Task: estimate the HSE06 result for α-CaAlF5.
Answer: calculated minimum direct band gap 9.71 eV